{"compound": "a regular Si-Si bond with added NH near the interface of nitrided SiO2 on Si(001)", "system": "1.2 Å into the Si from interface 1", "method": "DFT-HSE06", "remark": "one site in one model; shallow levels aren't counted; a lower structure may be missing", "stable charge across the gap of Si [e]": 0.00}
{"compound": "O vacancy near the interface of HfO2/SiO2 on Si(001)", "system": "1.3 Å into amorphous SiO2 from interface 4, the lower (001) face of Si against SiO2, site bonded to 2 Si", "method": "TASK", "remark": "one site in one model; shallow levels aren't counted", "stable charge across the gap of Si [e]": 0.00}
{"compound": "O vacancy with added 2 H near the interface of Si4O5N2 on Si(001)", "system": "0.3 Å from interface 1 on the amorphous Si4O5N2 side", "method": "TASK", "remark": "one site in one model; shallow levels aren't counted", "stable charge across the gap of Si [e]": 0.00}
{"compound": "a Si dangling bond (backed by two Si and one O) with added Cl near the interface of HfO2 on Si(001)", "system": "0.5 Å into the Si from interface 1, the upper (001) face of Si against HfO2", "method": "DFT-HSE06", "remark": "one site in one model; shallow levels aren't counted; a lower structure may be missing; the passivant also bonds to other atoms", "stable charge across the gap of Si [e]": 0.00}